Relaxed structures from a DFT study of a free-standing (101) film of 6 cation layers cut from tetragonal (P42/nmc) Hf0.5Zr0.5O2; indexed on a 3.6 × 3.6 × 5.2 Å cell, Hf and Zr in alternate planes, with 2 H2O taken up on each face, doped with 2 N for O and 1 O vacancy per 45 Å² cell

They can include metastable forms, forms that only their symmetry keeps from distorting, and reference structures, such as a clean host or a free molecule. Many lattices were held, and may come from another functional. Learned potentials proposed many of the starting structures, and made any amorphous part.

A film (8 H, 12 Hf, 2 N, 49 O and 12 Zr atoms), relaxed in r2SCAN+rVV10:
83
Lattice="7.1594 0 0 3.5797 6.2971 0 0 0 34.2" pbc="T T F"
H 1.775 2.285 7.01
H 5.357 2.291 7.012
O 1.784 1.407 7.397
O 5.366 1.41 7.394
H 3.564 0.035 7.647
H 7.152 0.035 7.648
O 3.568 6.144 8.597
O 7.151 6.144 8.595
O 5.362 3.604 9.002
O 8.94 3.603 9.005
Zr 1.783 1.317 9.399
Zr 5.363 1.316 9.396
Hf 3.572 4.339 9.701
Hf 7.151 4.341 9.701
O 3.573 2.117 10.099
O 7.151 2.117 10.103
O 5.36 5.76 10.474
O 8.937 5.761 10.474
O 3.571 4.258 11.693
O 7.147 4.258 11.695
O 1.781 1.602 12.02
O 5.36 1.602 12.023
Zr 5.361 5.616 12.535
Zr 8.938 5.619 12.534
Hf 3.571 2.395 12.629
Hf 7.151 2.394 12.622
O 3.57 0.148 13.156
O 7.15 0.147 13.158
O 5.355 3.744 13.476
O 8.941 3.745 13.47
O 3.563 2.269 14.659
O 7.153 2.272 14.654
O 5.359 5.889 14.964
O 8.941 5.888 14.96
Zr 5.36 3.59 15.531
Zr 8.941 3.584 15.522
Hf 3.571 0.406 15.574
Hf 7.15 0.412 15.556
O 3.568 4.438 16.142
O 7.152 4.441 16.12
O 1.778 1.711 16.434
O 5.356 1.711 16.425
O 3.572 0.253 17.62
O 7.141 0.26 17.603
O 5.362 3.866 17.914
O 8.939 3.852 17.916
Zr 5.373 1.543 18.484
Zr 1.774 1.571 18.494
Hf 3.564 4.699 18.503
Hf 7.156 4.682 18.52
O 3.582 2.425 19.076
O 7.145 2.409 19.09
O 5.335 5.975 19.373
O 8.954 5.975 19.388
O 7.177 4.525 20.547
O 3.516 4.534 20.592
O 5.354 1.785 20.855
O 1.797 1.864 20.859
Hf 3.599 2.658 21.385
Zr 5.365 5.818 21.413
Hf 7.13 2.644 21.535
Zr 8.962 5.837 21.471
O 7.189 0.428 21.959
O 3.554 0.372 22.082
O 5.427 3.932 22.247
O 8.791 3.945 22.417
O 3.691 2.544 23.396
O 6.909 2.42 23.651
O 5.367 5.953 23.768
O 8.992 6.281 23.844
Hf 3.549 0.696 24.278
Zr 5.35 3.81 24.315
Zr 8.891 3.77 24.425
Hf 7.301 0.527 24.562
O 3.512 4.637 24.979
O 1.859 1.853 25.092
O 7.164 4.701 25.059
N 4.703 2.043 25.73
H 5.443 1.613 26.3
H 4.04 2.458 26.383
N 7.138 0.582 26.619
H 7.7 1.198 27.19
H 10.365 6.12 27.187

A film (8 H, 12 Hf, 2 N, 49 O and 12 Zr atoms), relaxed in r2SCAN+rVV10:
83
Lattice="7.1594 0 0 3.5797 6.2971 0 0 0 34.2" pbc="T T F"
H 5.689 1.756 6.987
H 2.083 2.521 7.196
O 2.139 1.575 7.376
O 5.534 1.053 7.621
H 10.518 6.295 7.83
H 7.558 6.296 7.861
O 4.011 5.911 8.456
O 7.209 6.111 8.753
O 8.977 3.783 8.973
O 5.284 3.477 9.096
Zr 1.795 1.172 9.278
Zr 5.279 1.382 9.64
Hf 7.104 4.203 9.681
O 7.219 2.057 9.813
Hf 3.558 4.389 9.785
O 3.423 2.114 10.283
O 5.459 5.645 10.543
O 9.34 5.896 10.611
O 7.516 4.075 11.607
O 5.428 1.966 11.891
O 3.667 4.261 11.889
O 1.621 1.526 12.11
Hf 3.47 2.281 12.537
Zr 8.935 5.442 12.582
Zr 5.259 5.719 12.593
O 3.626 0.154 12.738
Hf 7.124 2.463 12.844
O 6.989 0.231 13.319
O 9.014 3.602 13.615
O 5.826 4.01 13.677
O 4.009 2.1 14.524
O 1.823 0.065 14.883
O 7.221 2.313 14.958
O 8.737 5.838 14.971
Hf 7.024 0.31 15.519
Zr 5.311 3.46 15.566
Zr 8.785 3.745 15.665
O 3.586 4.495 15.715
Hf 3.531 0.529 15.792
O 6.955 4.601 16.321
O 5.413 1.579 16.6
O 2.283 2.064 16.681
O 0.442 0.123 17.51
O 5.129 3.854 17.943
O 8.965 4.442 17.852
O 3.618 0.353 17.954
Hf 6.987 4.648 18.495
Zr 1.719 1.461 18.56
Zr 5.19 1.769 18.641
O 7.162 2.533 18.653
Hf 3.518 4.862 18.781
O 3.348 2.648 19.293
O 5.403 5.874 19.598
O 5.864 0.107 19.681
O 7.604 4.432 20.491
O 5.374 2.495 20.811
O 1.515 1.853 20.9
O 3.606 4.687 20.96
Hf 3.382 2.672 21.44
O 3.558 0.56 21.632
Zr 8.851 5.765 21.554
Zr 5.166 6.094 21.652
Hf 7.081 2.871 21.757
O 6.9 0.68 22.292
O 8.98 3.855 22.571
O 5.893 4.431 22.702
O 4.029 2.514 23.397
O 1.753 0.502 23.814
O 8.662 6.11 23.813
O 7.19 2.689 23.934
Hf 6.872 0.679 24.429
Zr 5.342 3.762 24.548
Zr 8.801 4.006 24.616
Hf 3.508 0.975 24.684
O 3.596 4.918 24.897
O 5.334 1.857 25.49
O 2.438 2.464 25.648
N 7.011 5.008 25.567
N 0.475 0.836 26.636
H 1.23 1.543 26.605
H 6.978 4.876 26.584
H 4.422 6.267 27.013
H 6.868 1.164 27.213

A film (8 H, 12 Hf, 2 N, 49 O and 12 Zr atoms), relaxed in r2SCAN+rVV10:
83
Lattice="7.1594 0 0 3.5797 6.2971 0 0 0 33.4" pbc="T T F"
H 1.77 2.424 7.026
H 5.35 2.436 7.012
O 1.77 1.546 7.414
O 5.353 1.556 7.394
H 3.544 0.177 7.655
H 7.159 0.177 7.655
O 7.144 6.286 8.602
O 10.716 6.285 8.603
O 5.353 3.747 9.008
O 8.931 3.743 9.016
Zr 1.773 1.458 9.418
Zr 5.353 1.459 9.394
Hf 3.563 4.481 9.709
Hf 7.142 4.482 9.708
O 3.566 2.259 10.107
O 7.138 2.258 10.113
O 5.351 5.901 10.487
O 8.93 5.905 10.477
O 3.555 4.401 11.702
O 7.145 4.401 11.7
O 1.776 1.746 12.028
O 5.35 1.741 12.036
Zr 8.933 5.76 12.534
Hf 3.563 2.539 12.637
Hf 7.142 2.537 12.634
Zr 5.353 5.762 12.553
O 3.566 0.286 13.179
O 7.14 0.295 13.16
O 5.351 3.886 13.477
O 8.925 3.891 13.484
O 3.556 2.418 14.662
O 7.136 2.416 14.668
O 5.344 6.038 14.97
O 8.945 6.013 14.973
Zr 5.361 3.715 15.531
Zr 8.934 3.754 15.538
Hf 3.578 0.547 15.576
Hf 7.135 0.556 15.576
O 7.133 4.6 16.118
O 3.583 4.569 16.183
O 1.773 1.84 16.412
O 5.327 1.856 16.428
O 3.632 0.395 17.641
O 7.035 0.404 17.619
O 5.39 3.928 17.933
O 8.913 4.045 17.906
Zr 1.8 1.696 18.429
Zr 5.36 1.689 18.528
Hf 3.603 4.804 18.512
Hf 7.125 4.826 18.569
O 3.531 2.61 19.021
O 7.21 2.552 19.12
O 5.309 6.089 19.207
O 8.916 6.075 19.515
O 3.802 4.645 20.645
O 6.856 4.647 20.638
O 1.86 1.769 20.735
O 5.333 2.177 20.802
Zr 5.327 6.037 21.321
Hf 7.259 2.694 21.367
Hf 3.506 2.754 21.462
Zr 8.995 5.905 21.557
N 7.131 0.628 22.1
O 3.608 0.572 22.185
N 8.916 3.924 22.199
O 5.396 5.382 23.346
O 4.045 2.909 23.402
O 6.818 2.855 23.445
O 8.981 5.997 23.998
Hf 7.117 0.875 24.174
Zr 8.739 3.756 24.202
Hf 3.352 0.251 24.315
O 1.825 1.704 24.321
Zr 5.228 3.825 24.713
O 7.126 4.687 25.176
O 6.005 1.995 25.629
O 3.202 3.754 25.704
O 4.555 5.89 25.681
H 5.258 1.503 26.073
O 3.675 1.005 26.173
H 3.305 1.89 26.311
H 3.191 4.505 26.311
H 1.464 0.035 26.388

A film (8 H, 12 Hf, 2 N, 49 O and 12 Zr atoms), relaxed in r2SCAN+rVV10:
83
Lattice="7.1594 0 0 3.5797 6.2971 0 0 0 33.9" pbc="T T F"
H 1.826 2.391 7.002
H 5.405 2.407 6.996
O 1.831 1.515 7.393
O 5.41 1.526 7.377
H 3.598 0.146 7.638
H 7.209 0.145 7.638
O 3.613 6.256 8.587
O 7.201 6.255 8.586
O 5.405 3.718 8.992
O 8.987 3.714 8.999
Zr 1.827 1.43 9.397
Zr 5.407 1.43 9.377
Hf 3.616 4.452 9.694
Hf 7.196 4.451 9.692
O 3.62 2.229 10.093
O 7.193 2.23 10.09
O 5.406 5.874 10.469
O 8.986 5.877 10.462
O 3.612 4.372 11.688
O 7.2 4.371 11.685
O 1.825 1.719 12.015
O 5.408 1.715 12.023
Zr 5.407 5.736 12.531
Zr 8.984 5.735 12.518
Hf 3.617 2.507 12.621
Hf 7.196 2.511 12.629
O 3.617 0.26 13.154
O 7.194 0.263 13.15
O 5.411 3.863 13.465
O 8.98 3.864 13.471
O 3.617 2.386 14.643
O 7.199 2.386 14.661
O 5.402 6.015 14.96
O 8.987 5.996 14.957
Zr 5.399 3.706 15.515
Zr 8.982 3.734 15.521
Hf 3.626 0.523 15.577
Hf 7.186 0.519 15.554
O 3.622 4.552 16.144
O 7.181 4.572 16.107
O 1.856 1.827 16.409
O 5.379 1.836 16.413
O 7.123 0.384 17.588
O 3.696 0.37 17.65
O 5.406 3.916 17.939
O 8.97 4.023 17.934
Zr 1.832 1.685 18.421
Zr 5.401 1.673 18.48
Hf 3.629 4.815 18.573
Hf 7.15 4.789 18.574
O 7.227 2.535 19.081
O 3.578 2.558 19.081
O 5.347 6.087 19.228
O 9.112 6.108 19.5
O 3.852 4.608 20.691
N 7.061 4.707 20.683
O 1.829 1.79 20.759
O 5.402 2.116 20.829
Hf 7.254 2.745 21.322
Zr 5.486 6.006 21.322
Hf 3.566 2.678 21.427
Zr 8.843 5.86 21.505
O 7.144 0.58 22.103
N 3.662 0.625 22.25
O 8.966 3.852 22.253
O 6.877 2.818 23.406
O 3.968 3.143 23.381
O 5.374 5.466 23.43
O 9.073 5.851 23.972
Hf 7.154 0.807 24.14
Hf 3.387 0.21 24.289
Zr 8.818 3.702 24.293
O 1.845 1.652 24.413
Zr 5.196 3.824 24.741
O 7.156 4.627 25.18
O 5.972 1.923 25.528
O 4.38 5.737 25.642
O 3.213 3.529 25.85
H 5.269 1.438 26.053
O 3.79 0.925 26.232
H 3.199 2.607 26.195
H 3.812 5.481 26.378
H 3.582 0.272 26.904

A film (8 H, 12 Hf, 2 N, 49 O and 12 Zr atoms), relaxed in r2SCAN+rVV10:
83
Lattice="7.1594 0 0 3.5797 6.2971 0 0 0 33.4" pbc="T T F"
H 1.779 2.396 7.019
H 5.359 2.404 7.015
O 1.781 1.518 7.407
O 5.361 1.524 7.398
H 3.554 0.146 7.653
H 7.157 0.147 7.653
O 3.568 6.255 8.601
O 7.15 6.255 8.601
O 5.357 3.716 9.009
O 8.937 3.714 9.012
Zr 1.778 1.429 9.41
Zr 5.358 1.429 9.398
Hf 3.567 4.451 9.707
Hf 7.147 4.451 9.707
O 3.569 2.229 10.108
O 7.145 2.228 10.108
O 5.359 5.872 10.483
O 8.938 5.874 10.476
O 3.564 4.371 11.7
O 7.153 4.37 11.7
O 1.779 1.714 12.029
O 5.357 1.71 12.032
Zr 5.357 5.732 12.544
Zr 8.937 5.729 12.533
Hf 3.569 2.508 12.633
Hf 7.147 2.506 12.637
O 3.57 0.256 13.171
O 7.146 0.259 13.163
O 5.359 3.857 13.473
O 8.936 3.859 13.481
O 3.569 2.384 14.66
O 7.145 2.382 14.664
O 5.358 6.003 14.969
O 8.942 5.987 14.966
Zr 5.363 3.697 15.526
Zr 8.943 3.724 15.534
Hf 3.58 0.517 15.565
Hf 7.141 0.515 15.576
O 3.582 4.55 16.143
O 7.143 4.559 16.135
O 1.778 1.814 16.407
O 5.353 1.826 16.42
O 3.637 0.366 17.624
O 7.065 0.361 17.622
O 5.375 3.923 17.925
O 8.936 4.015 17.923
Zr 1.8 1.677 18.423
Zr 5.363 1.658 18.487
Hf 3.608 4.781 18.568
Hf 7.127 4.797 18.553
O 3.55 2.562 19.027
O 7.192 2.536 19.079
O 5.343 6.084 19.241
O 8.928 6.059 19.5
O 6.888 4.618 20.64
O 1.825 1.835 20.721
O 3.804 4.605 20.661
O 5.35 2.125 20.783
Zr 5.384 6.068 21.35
Hf 3.539 2.682 21.45
Hf 7.222 2.675 21.352
Zr 8.954 5.98 21.541
N 7.136 0.628 22.093
N 3.63 0.602 22.21
O 8.88 3.916 22.19
O 6.826 2.871 23.411
O 3.914 3.149 23.389
O 5.358 5.434 23.406
O 9.054 5.889 24.01
Hf 7.14 0.848 24.16
Zr 8.772 3.743 24.238
Hf 3.369 0.222 24.287
O 1.828 1.707 24.37
Zr 5.199 3.85 24.735
O 7.145 4.645 25.172
O 5.948 1.97 25.544
O 4.513 5.853 25.737
O 3.168 3.713 25.78
H 5.207 1.476 26.016
O 3.694 0.974 26.17
H 3.312 1.848 26.337
H 1.483 0.016 26.385
H 3.166 4.477 26.373

A film (8 H, 12 Hf, 2 N, 49 O and 12 Zr atoms), relaxed in r2SCAN+rVV10:
83
Lattice="7.1594 0 0 3.5797 6.2971 0 0 0 33.9" pbc="T T F"
H 1.812 2.386 6.988
H 5.389 2.393 6.994
O 1.808 1.511 7.385
O 5.387 1.513 7.379
H 3.584 0.129 7.639
H 7.18 0.129 7.64
O 3.594 6.246 8.589
O 7.177 6.245 8.589
O 5.39 3.709 8.997
O 8.966 3.706 9.003
Zr 1.809 1.427 9.386
Zr 5.388 1.423 9.379
Hf 3.599 4.44 9.7
Hf 7.178 4.442 9.7
O 3.601 2.218 10.087
O 7.175 2.219 10.094
O 5.382 5.868 10.467
O 8.964 5.874 10.47
O 3.59 4.359 11.689
O 7.176 4.361 11.692
O 1.805 1.711 12.007
O 5.391 1.717 12.045
Zr 8.97 5.737 12.529
Zr 5.389 5.753 12.517
Hf 3.587 2.494 12.65
Hf 7.187 2.5 12.626
O 3.597 0.265 13.126
O 7.182 0.257 13.173
O 5.37 3.864 13.456
O 8.973 3.863 13.47
O 3.524 2.37 14.686
O 7.231 2.394 14.659
O 5.398 6.029 15.023
O 8.964 5.97 14.99
Zr 5.396 3.738 15.465
Zr 8.968 3.689 15.521
Hf 7.158 0.53 15.633
Hf 3.633 0.512 15.682
O 3.613 4.56 16.133
O 7.173 4.566 16.152
O 5.403 1.84 16.304
O 1.743 1.832 16.551
O 6.943 0.335 17.703
N 3.746 0.417 17.798
O 5.4 3.876 17.783
O 8.967 4.076 17.937
Zr 5.298 1.778 18.364
Hf 3.654 4.731 18.441
Hf 7.123 4.747 18.45
Zr 2.003 1.662 18.586
O 7.132 2.536 19.107
N 3.62 2.715 19.313
O 5.473 5.884 19.381
O 3.223 5.331 20.339
O 7.616 4.575 20.544
O 5.342 1.403 20.676
O 1.695 1.781 20.864
Hf 6.981 2.619 21.187
Hf 3.59 2.421 21.449
Zr 5.079 5.907 21.393
Zr 8.912 5.786 21.671
O 5.242 3.855 21.786
O 3.379 0.321 22.1
O 7.103 0.644 22.235
O 2.431 3.907 22.468
O 7.18 2.883 23.278
O 4.311 2.134 23.456
O 5.122 5.768 23.757
O 8.991 6.01 23.877
Zr 5.38 3.732 24.148
Hf 7.202 0.94 24.322
Hf 3.403 0.442 24.38
Zr 8.85 3.848 24.362
O 1.862 1.83 24.744
O 7.116 4.732 24.996
O 3.569 3.971 25.317
O 6.081 2.253 25.517
H 3.647 4.871 25.836
H 5.317 1.778 25.977
O 3.762 6.257 26.135
O 4.022 0.947 26.248
H 3.444 1.559 26.713
H 6.915 0.327 26.912

A film (8 H, 12 Hf, 2 N, 49 O and 12 Zr atoms), relaxed in r2SCAN+rVV10:
83
Lattice="7.1594 0 0 3.5797 6.2971 0 0 0 33.9" pbc="T T F"
H 5.367 2.358 7.021
H 1.805 2.466 7.012
O 5.363 1.5 7.449
O 1.798 1.571 7.361
H 3.651 0.167 7.666
H 7.094 0.156 7.659
O 3.624 6.268 8.601
O 7.123 6.268 8.607
O 5.366 3.72 9.038
O 8.957 3.74 8.995
Zr 1.791 1.44 9.354
Zr 5.37 1.455 9.46
Hf 3.58 4.473 9.721
Hf 7.164 4.461 9.705
O 3.562 2.24 10.128
O 7.178 2.247 10.096
O 5.363 5.895 10.484
O 8.964 5.886 10.483
O 3.582 4.388 11.717
O 7.176 4.384 11.693
O 5.382 1.746 12.018
O 1.772 1.714 12.053
Zr 5.362 5.778 12.533
Hf 3.564 2.506 12.63
Zr 8.938 5.729 12.55
Hf 7.169 2.536 12.658
O 3.583 0.284 13.132
O 7.139 0.275 13.207
O 5.409 3.873 13.458
O 8.939 3.874 13.487
O 3.527 2.393 14.655
O 7.255 2.399 14.705
O 8.915 5.968 14.969
O 5.375 6.066 14.988
Zr 5.366 3.737 15.467
Hf 7.099 0.506 15.562
Zr 8.942 3.7 15.571
Hf 3.591 0.541 15.665
O 3.598 4.603 16.081
O 7.121 4.586 16.161
O 5.356 1.833 16.278
O 1.923 1.823 16.583
O 6.935 0.387 17.644
O 3.917 0.333 17.744
O 5.319 3.839 17.761
O 8.966 4.168 17.909
Zr 5.339 1.806 18.358
Hf 3.658 4.819 18.435
Hf 7.062 4.692 18.513
Zr 1.769 1.685 18.634
N 7.104 2.575 19.093
O 3.577 2.687 19.251
N 5.456 5.969 19.282
O 3.177 5.21 20.345
O 5.262 1.413 20.647
O 7.563 4.636 20.594
O 1.726 1.881 20.891
Hf 6.954 2.622 21.182
Zr 5.137 5.915 21.285
Hf 3.59 2.446 21.525
Zr 8.913 5.8 21.698
O 5.222 3.862 21.772
O 3.367 0.358 22.145
O 7.116 0.653 22.172
O 2.424 3.939 22.516
O 7.162 2.902 23.293
O 4.279 2.179 23.468
O 5.109 5.792 23.813
O 8.983 6.054 23.877
Zr 5.381 3.771 24.174
Hf 7.199 0.958 24.299
Hf 3.382 0.461 24.402
Zr 8.848 3.868 24.397
O 1.852 1.858 24.761
O 7.118 4.759 25.021
O 3.565 3.997 25.346
O 6.072 2.273 25.514
H 3.636 4.913 25.849
H 5.313 1.8 25.982
O 3.729 6.293 26.13
O 4.012 0.975 26.264
H 3.446 1.595 26.731
H 6.849 0.362 26.888

A film (8 H, 12 Hf, 2 N, 49 O and 12 Zr atoms), relaxed in r2SCAN+rVV10:
83
Lattice="7.1594 0 0 3.5797 6.2971 0 0 0 33.9" pbc="T T F"
H 5.359 2.375 7.033
H 1.772 2.459 7.014
O 1.78 1.567 7.371
O 5.364 1.512 7.453
H 3.631 0.163 7.663
H 7.087 0.166 7.671
O 3.603 6.273 8.614
O 7.116 6.271 8.606
O 5.361 3.725 9.043
O 8.933 3.741 9.003
Zr 1.779 1.443 9.365
Zr 5.358 1.456 9.462
Hf 3.565 4.465 9.718
Hf 7.149 4.475 9.721
O 3.551 2.245 10.112
O 7.165 2.248 10.127
O 5.365 5.9 10.49
O 8.935 5.887 10.49
O 3.565 4.387 11.704
O 7.152 4.391 11.719
O 5.363 1.745 12.022
O 1.771 1.715 12.059
Zr 5.363 5.78 12.541
Hf 7.155 2.524 12.625
Zr 8.938 5.734 12.557
Hf 3.552 2.519 12.672
O 3.583 0.295 13.135
O 7.137 0.27 13.219
O 5.329 3.867 13.461
O 8.971 3.877 13.488
O 3.485 2.384 14.717
O 7.222 2.424 14.653
O 8.922 5.949 15.001
O 5.386 6.042 14.992
Zr 5.363 3.737 15.467
Hf 7.135 0.541 15.584
Zr 8.938 3.699 15.567
Hf 3.612 0.514 15.68
O 3.604 4.594 16.126
O 7.119 4.566 16.182
O 5.406 1.826 16.261
O 1.675 1.81 16.563
O 6.875 0.349 17.694
N 3.755 0.435 17.782
O 5.339 3.787 17.792
O 8.953 4.108 17.938
Zr 5.314 1.733 18.324
Hf 3.649 4.774 18.439
Hf 7.057 4.745 18.462
Zr 1.932 1.558 18.593
O 7.121 2.528 19.102
O 3.594 2.696 19.305
N 5.402 5.894 19.315
O 3.151 5.181 20.36
O 5.29 1.402 20.641
O 7.555 4.571 20.569
O 1.708 1.835 20.848
Hf 6.959 2.602 21.189
Zr 5.099 5.879 21.302
Hf 3.576 2.417 21.513
Zr 8.894 5.766 21.68
O 5.21 3.827 21.789
O 3.354 0.328 22.12
O 7.097 0.628 22.182
O 2.398 3.893 22.506
O 7.149 2.867 23.277
O 4.263 2.14 23.466
O 5.095 5.759 23.807
O 8.967 6.013 23.869
Zr 5.362 3.734 24.162
Hf 7.182 0.921 24.298
Hf 3.369 0.426 24.392
Zr 8.832 3.833 24.39
O 1.834 1.822 24.756
O 7.1 4.72 25.009
O 3.55 3.963 25.336
O 6.058 2.24 25.506
H 3.62 4.877 25.844
H 5.298 1.767 25.972
O 3.709 6.255 26.129
O 3.998 0.936 26.255
H 3.428 1.552 26.724
H 6.823 0.321 26.886

A film (8 H, 12 Hf, 2 N, 49 O and 12 Zr atoms), relaxed in r2SCAN+rVV10:
83
Lattice="7.1594 0 0 3.5797 6.2971 0 0 0 33.9" pbc="T T F"
H 1.807 2.367 6.988
H 5.364 2.374 6.995
O 1.795 1.493 7.383
O 5.358 1.494 7.378
H 3.561 0.117 7.643
H 7.16 0.106 7.631
O 3.577 6.226 8.581
O 7.156 6.227 8.591
O 5.359 3.69 8.994
O 8.95 3.686 9
Zr 1.783 1.407 9.385
Zr 5.363 1.402 9.379
Hf 3.575 4.429 9.703
Hf 7.154 4.415 9.69
O 3.577 2.198 10.104
O 7.15 2.201 10.074
O 5.354 5.848 10.466
O 8.958 5.854 10.466
O 3.573 4.343 11.699
O 7.165 4.338 11.675
O 1.773 1.691 12.003
O 5.371 1.695 12.041
Zr 5.357 5.731 12.516
Zr 8.939 5.713 12.527
Hf 3.562 2.466 12.616
Hf 7.163 2.489 12.65
O 3.567 0.237 13.133
O 7.152 0.242 13.165
O 5.4 3.842 13.451
O 8.921 3.842 13.47
O 3.516 2.354 14.639
O 7.229 2.354 14.697
O 5.362 6.025 15.005
O 8.931 5.965 14.963
Zr 5.367 3.717 15.464
Zr 8.937 3.665 15.525
Hf 7.109 0.48 15.614
Hf 3.593 0.509 15.651
O 3.578 4.55 16.083
O 7.14 4.564 16.123
O 5.329 1.827 16.314
O 1.889 1.796 16.565
O 3.863 0.311 17.749
O 6.955 0.336 17.666
O 5.347 3.913 17.754
O 8.942 4.111 17.886
Zr 5.298 1.825 18.387
Hf 3.615 4.733 18.443
Hf 7.088 4.677 18.507
Zr 1.814 1.762 18.622
N 7.098 2.578 19.091
N 3.567 2.698 19.282
O 5.51 5.961 19.345
O 3.231 5.353 20.325
O 7.607 4.631 20.559
O 5.293 1.4 20.674
O 1.682 1.809 20.916
Hf 6.948 2.626 21.172
Hf 3.575 2.434 21.448
Zr 5.079 5.934 21.387
Zr 8.904 5.809 21.69
O 5.229 3.877 21.762
O 3.369 0.335 22.118
O 7.085 0.66 22.225
O 2.434 3.94 22.474
O 7.169 2.908 23.288
O 4.306 2.158 23.449
O 5.107 5.789 23.743
O 8.982 6.035 23.886
Zr 5.371 3.755 24.149
Hf 7.191 0.966 24.318
Hf 3.391 0.466 24.383
Zr 8.836 3.871 24.363
O 1.854 1.852 24.741
O 7.102 4.76 25
O 3.558 3.991 25.318
O 6.071 2.275 25.519
H 3.639 4.891 25.834
H 5.307 1.799 25.981
O 3.766 6.282 26.128
O 4.011 0.976 26.25
H 3.438 1.597 26.709
H 6.937 0.358 26.912
